Simulation summary

As1 K2 Li1 in R3m
functional: PET-MAD-S 1.6 (machine-learned potential)
E_form: -0.53 eV atom⁻¹

Al4SnAs2Se in I-42m
functional: r²SCAN
E_form: -0.45 eV atom⁻¹